DFT results

Within HSE06, CsRbPdSe2 (No. 12) (C2/m order with 36% unlike pairs) is found to have a configurational energy relative to the ordered C2/m structure containing 71% unlike pairs of -3.380 meV per atom.